Relaxed structures from a DFT study of a Si dangling bond (backed by three C) near the interface of nitrided SiO2 on the polar faces of 4H-SiC

They can include metastable forms and reference structures, such as a clean host or a free molecule. Learned potentials proposed many of the starting structures, and made any amorphous part.

A reaction's end (C83H4N13O62Si122, charge -1), relaxed in r2SCAN:
284
Lattice="11.0972 0 0 -0.4268 11.089 0 -0.4669 -0.38 26.8402" pbc="T T T"
C 7.98 0.701 0.54
C 2.02 2.059 0.712
C 3.279 7.286 0.694
C 0.201 7.946 0.683
C 10.124 2.937 0.793
C 6.335 6.513 0.752
N 4.997 1.375 0.916
C 1.208 5.056 0.859
N 8.367 8.783 0.88
N 5.398 9.563 0.86
N 2.441 10.247 0.937
N 10.536 10.968 0.891
N 7.087 3.605 0.963
N 4.185 4.282 0.966
N 9.243 5.821 0.999
Si 9.722 1.132 1.307
Si 6.673 1.9 1.348
Si 5.02 7.85 1.279
Si 1.986 8.548 1.331
Si 10.038 9.286 1.294
Si 7.096 10.004 1.252
Si 1.569 0.322 1.359
Si 3.75 2.586 1.361
Si 0.757 3.331 1.425
Si 8.769 4.133 1.428
Si 5.834 4.774 1.432
Si 2.936 5.512 1.425
Si 8.041 7.073 1.402
Si 4.131 10.755 1.359
Si -0.166 6.247 1.464
C 1.568 0.375 3.244
C 9.674 1.13 3.207
C 6.701 1.852 3.235
C 4.984 7.769 3.191
C 1.982 8.493 3.224
C 10.116 9.235 3.204
C 7.12 10.026 3.178
C 4.133 10.73 3.242
C 3.703 2.587 3.252
C 0.736 3.331 3.287
C 8.822 4.084 3.291
C 5.846 4.824 3.294
C 2.872 5.56 3.289
C -0.129 6.284 3.311
C 7.971 7.053 3.272
Si 8.828 10.483 3.844
Si 6.267 0.136 3.875
Si 3.277 0.866 3.889
Si 0.29 1.601 3.883
Si 8.397 2.349 3.887
Si 5.417 3.084 3.895
Si 2.444 3.824 3.911
Si 10.537 4.558 3.921
Si 7.547 5.324 3.918
Si 4.573 6.059 3.901
Si 1.581 6.783 3.906
Si 9.681 7.535 3.904
Si 6.69 8.294 3.856
Si 3.7 9.003 3.86
Si 0.712 9.735 3.872
C 8.825 10.475 5.747
C 6.265 0.133 5.772
C 3.279 0.868 5.778
C 0.288 1.603 5.769
C 8.401 2.345 5.776
C 5.42 3.086 5.779
C 2.436 3.828 5.789
C 10.537 4.564 5.795
C 7.545 5.318 5.793
C 4.568 6.058 5.783
C 1.576 6.786 5.791
C 9.677 7.532 5.785
C 6.683 8.279 5.759
C 3.698 9.001 5.762
C 0.715 9.732 5.764
Si 1.569 0.366 6.394
Si 9.678 1.105 6.393
Si 6.696 1.854 6.413
Si 3.715 2.595 6.409
Si 0.724 3.33 6.408
Si 8.822 4.079 6.404
Si 5.839 4.816 6.414
Si 2.864 5.557 6.412
Si -0.139 6.3 6.411
Si 7.966 7.045 6.412
Si 4.98 7.781 6.409
Si 1.995 8.509 6.42
Si 10.106 9.253 6.41
Si 7.117 9.994 6.403
Si 4.13 10.725 6.409
C 1.571 0.361 8.267
C 9.678 1.099 8.268
C 6.695 1.857 8.298
C 3.72 2.597 8.283
C 0.724 3.331 8.282
C 8.814 4.083 8.271
C 5.831 4.81 8.294
C 2.864 5.556 8.283
C -0.146 6.304 8.282
C 7.963 7.04 8.296
C 4.974 7.776 8.291
C 1.991 8.508 8.312
C 10.107 9.256 8.299
C 7.114 9.99 8.292
C 4.128 10.724 8.3
Si -0.126 -0.11 8.938
Si 7.975 0.623 8.935
Si 4.985 1.362 8.938
Si 2.022 2.071 8.89
Si 10.081 2.833 8.869
Si 7.117 3.588 8.933
Si 4.127 4.322 8.949
Si 1.151 5.089 8.893
Si 9.251 5.801 8.928
Si 6.245 6.538 8.922
Si 8.399 8.768 8.937
Si 5.406 9.491 8.944
Si 3.271 7.272 8.952
Si 0.278 8.018 8.96
Si 2.417 10.235 8.952
C 2.033 2.059 10.745
C 10.073 2.832 10.715
C 1.151 5.098 10.748
C -0.118 -0.102 10.833
C 7.977 0.627 10.828
C 4.982 1.365 10.829
C 7.123 3.593 10.823
C 9.243 5.801 10.82
C 6.229 6.531 10.798
C 3.262 7.261 10.846
C 8.397 8.768 10.825
C 5.4 9.48 10.84
C 4.125 4.322 10.854
C 0.27 8.013 10.865
C 2.414 10.235 10.85
Si 0.723 3.327 11.158
Si 9.702 1.134 11.445
Si 6.69 1.868 11.442
Si 8.852 4.065 11.438
Si 7.931 7.034 11.383
Si 1.579 0.384 11.522
Si 3.689 2.595 11.467
Si 5.843 4.815 11.475
Si 2.824 5.543 11.511
Si -0.143 6.262 11.495
Si 4.959 7.746 11.487
Si 1.992 8.502 11.485
Si 10.103 9.277 11.494
Si 7.11 9.99 11.461
Si 4.127 10.724 11.466
C 0.738 3.298 12.879
C 7.791 7.007 13.215
C 9.717 1.167 13.34
C 6.681 1.884 13.311
C 2.034 8.516 13.334
C 7.094 10.002 13.348
C 3.681 2.611 13.375
C 8.887 4.046 13.356
C 5.885 4.817 13.392
C -0.104 6.157 13.391
C 4.945 7.719 13.404
C 10.114 9.367 13.362
C 4.142 10.731 13.355
C 1.6 0.404 13.513
C 2.815 5.518 13.45
H 8.778 7.368 13.482
Si 6.253 0.164 13.949
Si 0.365 1.817 13.91
Si 8.404 2.356 13.925
Si 2.204 3.748 13.899
Si -0.378 4.357 13.881
Si 7.639 5.315 13.92
Si 3.699 8.997 13.909
Si 8.802 10.538 13.94
Si 3.327 0.89 14.015
Si 5.408 3.123 13.983
Si 4.535 5.963 14.05
Si 6.643 8.264 13.964
Si 1.534 6.82 14.106
Si 0.749 9.681 14.116
Si 10.442 7.75 14.238
C 0.72 3.295 15.199
H 6.699 8.235 15.445
O 8.002 5.519 15.515
O 3.539 8.958 15.546
O 3.644 0.978 15.645
O 8.385 2.196 15.57
O 8.554 10.737 15.584
N 6.305 0.414 15.7
O 4.573 5.697 15.7
N 9.576 7.863 15.743
N 5.378 3.11 15.752
N 1.714 6.819 15.926
N 0.834 9.538 15.949
Si 7.93 0.754 16.192
Si 5.064 1.472 16.295
H 0.699 3.281 16.289
Si 2.206 8.476 16.335
Si 9.028 6.389 16.414
Si 5.026 4.509 16.723
O 10.396 5.512 16.724
Si -0.53 8.835 16.797
Si 0.665 6.299 17.209
O 6.149 5.179 17.704
O 8.238 6.807 17.74
O 7.939 0.869 17.778
O 3.937 3.951 17.84
O 0.111 7.726 17.816
O 4.927 1.531 17.92
O 2.703 8.448 17.861
O 9.783 9.721 17.902
Si 6.899 6.361 18.504
O 1.192 5.662 18.637
O 5.968 7.679 18.702
Si 4.026 2.612 18.756
O 0.314 0.69 18.885
O 2.551 2.007 19.006
Si 7.645 0.414 19.286
Si 10.034 10.517 19.272
Si 2.521 8.869 19.392
O 6.072 10.348 19.352
O 2.103 10.432 19.415
Si 1.764 0.757 19.608
O 9.034 -0.164 19.842
Si 5.574 8.843 19.758
O 7.463 5.814 19.915
Si 0.711 6.399 20.033
O 7.41 1.769 20.14
O 10.166 6.244 20.136
O 1.485 7.848 20.13
O 3.991 8.807 20.059
O 4.661 2.843 20.221
O -0.362 9.83 20.602
Si 8.822 5.544 20.747
O 8.943 3.915 20.889
O 6.288 8.439 21.149
O 1.463 0.875 21.215
Si 7.931 2.728 21.349
O 1.206 5.657 21.397
Si 5.142 2.634 21.742
O 6.562 3.396 21.932
Si 0.236 10.69 21.861
O 5.44 1.085 22.146
O 8.566 6.174 22.208
O 7.628 10.423 22.179
O 8.661 1.843 22.5
Si 6.629 9.209 22.511
O 10.553 0.075 22.804
O 3.988 3.127 22.75
O 1.273 9.896 22.822
Si 8.992 0.341 23.012
Si 1.296 5.789 22.996
O 5.317 9.816 23.227
O 2.342 6.935 23.448
Si 5.287 0.243 23.519
Si 7.727 6.618 23.492
O 7.332 8.172 23.49
O 1.836 4.383 23.557
O 6.395 5.71 23.657
O -0.101 6.128 23.727
O 3.729 0.228 23.87
Si 3.187 3.664 24.037
Si 2.052 10.358 24.171
O 8.636 0.021 24.579
O 4.591 7.317 24.692
O 6.147 0.868 24.764
O 4.205 4.678 24.782
Si 5.3 5.862 24.825
O 8.633 6.519 24.806
Si 2.995 7.526 24.794
O 2.594 9.064 24.948
O 1.516 0.132 25.131
O 2.647 2.533 25.062
Si 10.126 6.047 25.09
O -0.056 2.154 25.203
O 8.265 2.374 25.343
Si 7.602 0.869 25.512
O 9.988 4.464 25.454
Si 1.423 1.654 25.68
Si 9.733 2.908 25.817
O 2.524 6.697 26.115
O -0.292 7.145 26.111
O 6.134 5.864 26.202
H 0.788 4.682 26.61

A reaction's end (C83H4N13O62Si122, charge -1), relaxed in r2SCAN:
284
Lattice="11.0972 0 0 -0.4268 11.089 0 -0.4669 -0.38 26.8402" pbc="T T T"
C 7.984 0.702 0.542
C 2.025 2.059 0.712
C 3.285 7.288 0.695
C 0.207 7.948 0.687
C 10.128 2.94 0.795
C 6.339 6.515 0.756
N 5.004 1.376 0.921
C 1.214 5.057 0.861
N 8.374 8.785 0.885
N 5.405 9.564 0.864
N 2.449 10.248 0.939
N 10.543 10.97 0.895
N 7.094 3.607 0.969
N 4.192 4.283 0.97
N 9.249 5.823 1.004
Si 9.728 1.134 1.309
Si 5.026 7.852 1.284
Si 1.993 8.55 1.335
Si 10.045 9.288 1.299
Si 7.103 10.006 1.256
Si 1.576 0.323 1.362
Si 6.68 1.901 1.353
Si 3.757 2.587 1.364
Si 0.763 3.332 1.427
Si 8.775 4.135 1.433
Si 5.841 4.775 1.437
Si 2.943 5.513 1.427
Si 8.048 7.075 1.406
Si 4.139 10.756 1.363
Si -0.159 6.249 1.467
C 1.579 0.376 3.248
C 9.684 1.132 3.21
C 6.71 1.854 3.24
C 4.994 7.771 3.197
C 1.993 8.495 3.228
C 10.126 9.237 3.208
C 7.13 10.027 3.183
C 4.143 10.731 3.247
C 3.713 2.589 3.256
C 0.746 3.332 3.29
C 8.832 4.086 3.296
C 5.856 4.826 3.3
C 2.883 5.561 3.292
C -0.119 6.285 3.315
C 7.981 7.055 3.277
Si 8.838 10.485 3.848
Si 6.277 0.138 3.881
Si 3.288 0.867 3.894
Si 0.301 1.602 3.886
Si 8.408 2.35 3.891
Si 5.427 3.087 3.901
Si 2.454 3.826 3.915
Si 10.548 4.559 3.925
Si 7.557 5.326 3.924
Si 4.584 6.06 3.908
Si 1.592 6.784 3.91
Si 9.691 7.536 3.907
Si 6.7 8.295 3.862
Si 3.711 9.004 3.867
Si 0.723 9.736 3.876
C 6.278 0.134 5.777
C 3.292 0.87 5.784
C 0.302 1.604 5.774
C 8.415 2.347 5.779
C 5.434 3.089 5.785
C 2.45 3.831 5.794
C 10.55 4.566 5.8
C 7.559 5.32 5.799
C 4.583 6.059 5.791
C 1.59 6.787 5.795
C 9.691 7.534 5.789
C 6.697 8.279 5.766
C 3.713 9 5.77
C 0.73 9.733 5.769
C 8.839 10.476 5.751
Si 1.584 0.367 6.401
Si 9.692 1.106 6.396
Si 6.71 1.856 6.417
Si 3.73 2.597 6.414
Si 0.738 3.332 6.411
Si 8.835 4.08 6.41
Si 5.855 4.819 6.425
Si 2.879 5.56 6.418
Si -0.125 6.301 6.414
Si 7.982 7.046 6.419
Si 4.997 7.781 6.421
Si 2.01 8.51 6.423
Si 10.121 9.255 6.413
Si 7.131 9.995 6.409
Si 4.144 10.725 6.416
C 1.587 0.362 8.276
C 9.693 1.101 8.27
C 6.71 1.858 8.299
C 3.736 2.6 8.287
C 0.74 3.333 8.285
C 8.83 4.084 8.278
C 5.852 4.815 8.307
C 2.882 5.559 8.291
C -0.129 6.306 8.286
C 7.986 7.04 8.303
C 4.997 7.774 8.306
C 2.01 8.508 8.314
C 10.126 9.256 8.301
C 7.132 9.991 8.296
C 4.144 10.724 8.308
Si -0.113 -0.109 8.939
Si 7.989 0.627 8.939
Si 5.004 1.365 8.944
Si 2.039 2.075 8.892
Si 10.097 2.834 8.87
Si 7.134 3.584 8.946
Si 1.167 5.092 8.894
Si 9.271 5.802 8.937
Si 6.279 6.542 8.947
Si 8.419 8.766 8.941
Si 4.148 4.324 8.952
Si 3.291 7.278 8.962
Si 0.3 8.02 8.96
Si 5.426 9.491 8.954
Si 2.432 10.23 8.958
C 2.049 2.065 10.749
C 10.091 2.833 10.715
C -0.105 -0.1 10.839
C 7.993 0.631 10.827
C 4.999 1.367 10.828
C 7.141 3.583 10.837
C 1.169 5.103 10.751
C 9.276 5.798 10.831
C 6.283 6.537 10.831
C 8.426 8.77 10.822
C 5.421 9.482 10.848
C 4.15 4.326 10.855
C 3.283 7.268 10.86
C 0.293 8.016 10.866
C 2.425 10.225 10.86
Si 0.736 3.331 11.157
Si 9.711 1.141 11.443
Si 8.868 4.062 11.444
Si 1.595 0.389 11.511
Si 6.702 1.853 11.481
Si 3.712 2.597 11.469
Si 5.873 4.817 11.485
Si 2.849 5.541 11.496
Si -0.118 6.275 11.496
Si 7.992 7.047 11.454
Si 4.993 7.74 11.5
Si 2.001 8.496 11.52
Si 10.124 9.275 11.484
Si 7.138 9.993 11.458
Si 4.139 10.731 11.463
C 0.738 3.327 12.88
C 9.733 1.175 13.336
C 6.681 1.834 13.349
C 7.989 7.066 13.303
C 7.171 10 13.312
C 4.106 10.738 13.317
C 3.692 2.616 13.374
C 8.902 4.048 13.357
C 5.909 4.817 13.393
C 2.824 5.5 13.431
C -0.123 6.253 13.446
C 4.968 7.677 13.386
C 2.007 8.492 13.403
C 10.129 9.31 13.391
C 1.593 0.418 13.502
Si 0.359 1.838 13.902
Si 8.396 2.352 13.926
Si 2.217 3.737 13.893
Si -0.375 4.383 13.9
Si 7.664 5.343 13.917
Si 8.818 10.556 13.94
Si 6.229 -0.011 14.044
Si 3.342 0.892 14.002
Si 5.441 3.107 13.99
Si 4.558 5.957 14.039
Si 9.661 7.582 13.95
Si 6.635 8.322 14.039
Si 3.796 9.012 13.997
Si 1.575 6.744 14.083
Si 0.736 9.734 14.076
H 5.455 9.511 14.798
C 0.738 3.302 15.198
O 7.948 5.439 15.542
H 6.817 8.095 15.49
O 3.659 0.976 15.633
O 8.433 2.221 15.574
O 3.452 8.94 15.601
O 8.561 10.757 15.582
O 4.547 5.703 15.693
N 9.507 7.766 15.672
N 6.33 0.474 15.758
N 5.363 3.128 15.759
N 0.717 9.434 15.838
N 1.613 6.789 15.874
Si 7.952 0.793 16.205
Si 5.066 1.493 16.307
H 0.72 3.279 16.288
Si 2.102 8.432 16.306
Si 8.978 6.314 16.427
Si 4.996 4.517 16.724
O 10.344 5.435 16.724
Si 10.458 8.773 16.703
Si 0.594 6.256 17.183
O 6.105 5.182 17.725
O 0.008 7.683 17.741
O 7.992 0.903 17.794
O 3.895 3.961 17.835
O 8.223 6.767 17.758
O 2.554 8.41 17.843
O 9.739 9.685 17.841
O 4.897 1.55 17.929
Si 6.868 6.358 18.517
O 1.15 5.663 18.618
O 5.956 7.69 18.685
O 0.274 0.651 18.83
Si 3.981 2.621 18.753
O 2.501 2.009 18.98
Si 10.001 10.47 19.221
Si 7.637 0.398 19.272
O 6.036 10.358 19.306
Si 2.46 8.862 19.367
O 2.072 10.434 19.39
Si 1.714 0.751 19.57
Si 5.535 8.857 19.724
O 9.002 -0.242 19.822
O 7.421 5.829 19.94
Si 0.675 6.389 20.026
O 3.947 8.796 19.991
O 10.132 6.232 20.128
O 1.432 7.845 20.122
O 7.403 1.735 20.151
O 4.607 2.839 20.226
O -0.38 9.807 20.562
Si 8.793 5.532 20.746
O 8.916 3.902 20.859
O 6.225 8.469 21.131
O 1.401 0.875 21.174
Si 7.914 2.716 21.343
O 1.18 5.651 21.39
Si 5.118 2.626 21.737
Si 0.203 10.676 21.823
O 6.542 3.385 21.914
O 5.419 1.078 22.146
O 8.564 6.132 22.223
O 7.576 10.443 22.173
O 8.656 1.848 22.501
Si 6.593 9.214 22.496
O 10.518 0.037 22.776
O 3.982 3.126 22.76
O 1.261 9.913 22.791
Si 8.966 0.337 23.003
Si 1.284 5.785 22.991
O 5.293 9.811 23.246
O 2.34 6.923 23.44
O 7.325 8.167 23.442
Si 5.272 0.243 23.526
Si 7.72 6.614 23.488
O 1.823 4.378 23.55
O 6.386 5.71 23.664
O -0.106 6.132 23.73
O 3.714 0.233 23.876
Si 3.177 3.668 24.04
Si 2.029 10.363 24.152
O 8.626 0.019 24.573
O 4.581 7.324 24.691
O 6.14 0.87 24.765
O 4.189 4.688 24.784
Si 5.289 5.868 24.829
O 8.627 6.542 24.806
Si 2.983 7.527 24.786
O 2.562 9.062 24.925
O 1.496 0.135 25.118
O 2.641 2.538 25.068
Si 10.117 6.055 25.091
O -0.058 2.164 25.204
O 8.262 2.373 25.347
Si 7.597 0.868 25.511
O 9.973 4.471 25.454
Si 1.418 1.655 25.68
Si 9.728 2.914 25.819
O 2.521 6.705 26.116
O -0.293 7.147 26.114
O 6.127 5.869 26.204
H 0.791 4.684 26.611

A reaction's end (C83H4N13O62Si122, charge -1), relaxed in r2SCAN:
284
Lattice="11.0972 0 0 -0.4268 11.089 0 -0.4669 -0.38 26.8402" pbc="T T T"
C 7.99 0.701 0.542
C 2.03 2.057 0.715
C 3.289 7.287 0.693
C 0.212 7.948 0.686
C 10.133 2.939 0.796
C 6.343 6.516 0.755
N 5.01 1.377 0.92
C 1.22 5.057 0.861
N 8.38 8.786 0.883
N 5.41 9.565 0.863
N 2.455 10.249 0.939
N 10.548 10.97 0.895
N 7.099 3.608 0.967
N 4.197 4.284 0.969
N 9.255 5.824 1.001
Si 9.734 1.134 1.31
Si 5.031 7.853 1.283
Si 1.999 8.551 1.333
Si 10.051 9.289 1.298
Si 7.108 10.007 1.256
Si 1.581 0.323 1.364
Si 6.685 1.902 1.352
Si 3.762 2.588 1.363
Si 0.768 3.332 1.427
Si 8.781 4.136 1.431
Si 5.846 4.776 1.436
Si 2.948 5.514 1.427
Si 8.053 7.076 1.403
Si 4.144 10.757 1.363
Si -0.153 6.249 1.466
C 1.584 0.378 3.248
C 9.689 1.133 3.21
C 6.716 1.855 3.239
C 4.999 7.773 3.195
C 1.998 8.497 3.227
C 10.132 9.239 3.207
C 7.135 10.029 3.181
C 4.148 10.733 3.247
C 3.718 2.591 3.255
C 0.751 3.333 3.289
C 8.837 4.088 3.295
C 5.862 4.828 3.298
C 2.888 5.564 3.291
C -0.112 6.287 3.313
C 7.986 7.057 3.274
Si 8.843 10.487 3.847
Si 6.282 0.139 3.88
Si 3.293 0.869 3.894
Si 0.306 1.604 3.887
Si 8.413 2.353 3.89
Si 5.433 3.088 3.898
Si 2.46 3.829 3.914
Si 10.553 4.561 3.923
Si 7.563 5.328 3.921
Si 4.589 6.062 3.905
Si 1.598 6.787 3.91
Si 9.697 7.538 3.905
Si 6.706 8.297 3.86
Si 3.716 9.006 3.866
Si 0.728 9.738 3.877
C 8.843 10.48 5.749
C 6.283 0.136 5.777
C 3.298 0.873 5.784
C 0.308 1.607 5.774
C 8.419 2.351 5.778
C 5.44 3.092 5.781
C 2.455 3.835 5.792
C 10.556 4.571 5.796
C 7.565 5.325 5.797
C 4.589 6.063 5.787
C 1.597 6.792 5.795
C 9.697 7.537 5.785
C 6.704 8.282 5.764
C 3.719 9.004 5.77
C 0.735 9.736 5.77
Si 1.589 0.37 6.403
Si 9.696 1.11 6.394
Si 6.714 1.858 6.416
Si 3.736 2.6 6.411
Si 0.743 3.337 6.409
Si 8.841 4.085 6.406
Si 5.86 4.822 6.419
Si 2.886 5.564 6.417
Si -0.119 6.306 6.411
Si 7.99 7.051 6.416
Si 5.004 7.783 6.417
Si 2.016 8.514 6.427
Si 10.125 9.258 6.411
Si 7.137 9.997 6.407
Si 4.148 10.729 6.417
C 1.592 0.368 8.279
C 9.696 1.106 8.267
C 6.713 1.861 8.3
C 3.742 2.606 8.282
C 0.745 3.342 8.282
C 8.837 4.09 8.272
C 5.858 4.817 8.3
C 2.891 5.565 8.289
C -0.122 6.314 8.282
C 7.997 7.047 8.301
C 5.006 7.776 8.302
C 2.016 8.515 8.32
C 10.128 9.261 8.297
C 7.137 9.993 8.297
C 4.148 10.727 8.31
Si -0.113 -0.106 8.936
Si 7.992 0.628 8.935
Si 5.003 1.369 8.945
Si 2.043 2.086 8.889
Si 10.103 2.84 8.866
Si 7.142 3.59 8.934
Si 1.176 5.104 8.89
Si 9.282 5.806 8.933
Si 6.292 6.541 8.935
Si 8.426 8.774 8.947
Si 4.153 4.327 8.953
Si 3.301 7.283 8.962
Si 0.302 8.029 8.961
Si 5.43 9.494 8.951
Si 2.437 10.239 8.971
C 2.05 2.087 10.741
C 10.096 2.84 10.71
C 1.182 5.124 10.743
C -0.114 -0.095 10.827
C 7.99 0.631 10.826
C 4.996 1.371 10.832
C 7.152 3.591 10.822
C 9.293 5.801 10.829
C 6.309 6.528 10.814
C 8.432 8.781 10.839
C 5.425 9.476 10.846
C 4.157 4.329 10.858
C 3.302 7.278 10.862
C 0.293 8.03 10.862
C 2.425 10.242 10.879
Si 0.741 3.354 11.148
Si 9.71 1.146 11.435
Si 6.703 1.868 11.445
Si 8.877 4.067 11.439
Si 8.015 7.046 11.439
Si 1.57 0.425 11.505
Si 3.705 2.6 11.489
Si 5.88 4.812 11.473
Si 2.86 5.553 11.499
Si -0.101 6.292 11.497
Si 5.024 7.728 11.469
Si 2.003 8.501 11.521
Si 10.138 9.292 11.511
Si 7.128 9.996 11.464
Si 4.151 10.725 11.479
C 0.73 3.388 12.867
C 9.706 1.188 13.329
C 6.693 1.884 13.312
C 8.047 7.049 13.303
C 5.129 7.575 13.349
C 7.12 10.007 13.35
C 4.173 10.791 13.333
C 1.509 0.516 13.416
C 3.675 2.617 13.399
C 8.91 4.058 13.357
C 5.927 4.796 13.381
C 2.841 5.516 13.438
C 1.926 8.467 13.368
C 10.133 9.34 13.425
C -0.111 6.27 13.45
H 4.382 8.285 13.662
Si 6.264 0.164 13.942
Si 0.327 1.889 13.851
Si 8.402 2.369 13.926
Si 2.215 3.752 13.894
Si -0.371 4.417 13.902
Si 7.671 5.327 13.918
Si 5.421 3.111 13.987
Si 4.586 5.918 14.044
Si 9.713 7.603 13.969
Si 6.759 8.247 13.969
Si 8.818 10.56 13.95
Si 3.255 0.859 14.062
Si 1.584 6.751 14.087
Si 0.797 9.846 14.153
Si 3.12 9.594 14.258
C 0.723 3.318 15.184
H 6.729 8.25 15.449
O 7.918 5.441 15.545
O 8.393 2.199 15.571
O 3.508 8.791 15.645
O 8.565 10.747 15.593
N 6.306 0.413 15.695
O 3.636 1.069 15.685
O 4.572 5.673 15.694
N 9.499 7.75 15.688
N 5.426 3.117 15.757
N 1.596 6.751 15.892
N 0.718 9.401 15.914
Si 7.928 0.759 16.191
Si 5.084 1.491 16.3
H 0.702 3.278 16.274
Si 8.96 6.301 16.435
Si 2.108 8.367 16.374
Si 5.02 4.491 16.728
O 10.314 5.407 16.737
Si 10.449 8.738 16.742
Si 0.575 6.214 17.196
O 6.104 5.162 17.748
O 7.921 0.865 17.777
O 3.907 3.918 17.817
O 8.202 6.762 17.762
O -0.004 7.637 17.774
O 4.962 1.533 17.93
O 2.585 8.302 17.901
O 9.7 9.633 17.877
Si 6.857 6.347 18.535
O 1.134 5.618 18.631
Si 4.001 2.58 18.738
O 5.937 7.673 18.707
O 0.282 0.609 18.808
O 2.529 1.941 18.933
Si 9.987 10.454 19.228
Si 7.611 0.39 19.276
O 6.027 10.334 19.343
Si 2.462 8.807 19.407
O 2.063 10.374 19.376
Si 1.725 0.703 19.542
O 9 -0.201 19.818
Si 5.528 8.832 19.76
O 7.415 5.821 19.956
Si 0.665 6.349 20.038
O 7.374 1.737 20.14
O 10.123 6.209 20.139
O 3.943 8.771 20.051
O 4.588 2.814 20.223
O 1.419 7.805 20.159
O -0.401 9.799 20.576
Si 8.784 5.517 20.761
O 8.901 3.888 20.87
O 1.419 0.853 21.145
O 6.237 8.437 21.155
Si 7.889 2.706 21.34
O 1.169 5.604 21.4
Si 5.101 2.616 21.735
Si 0.202 10.679 21.821
O 6.52 3.384 21.908
O 5.416 1.073 22.152
O 8.562 6.127 22.234
O 7.608 10.407 22.171
O 8.62 1.832 22.499
Si 6.607 9.197 22.513
O 10.529 0.075 22.771
O 3.961 3.118 22.753
O 1.253 9.911 22.794
Si 8.968 0.331 23
Si 1.276 5.765 22.997
O 5.31 9.81 23.251
O 2.335 6.906 23.435
Si 5.275 0.238 23.531
Si 7.719 6.6 23.504
O 7.324 8.153 23.474
O 1.811 4.365 23.578
O 6.387 5.693 23.668
O -0.112 6.129 23.731
O 3.716 0.217 23.878
Si 3.173 3.656 24.045
Si 2.028 10.353 24.154
O 8.625 0.012 24.57
O 4.578 7.311 24.677
O 6.141 0.87 24.769
O 4.191 4.673 24.783
Si 5.286 5.857 24.828
O 8.625 6.522 24.822
Si 2.98 7.513 24.78
O 2.558 9.047 24.919
O 1.499 0.123 25.125
O 2.65 2.52 25.072
Si 10.12 6.047 25.097
O -0.053 2.154 25.206
O 8.27 2.367 25.345
Si 7.601 0.865 25.511
O 9.986 4.463 25.456
Si 1.421 1.645 25.683
Si 9.736 2.907 25.82
O 2.527 6.696 26.115
O -0.289 7.145 26.114
O 6.123 5.868 26.202
H 0.799 4.683 26.611
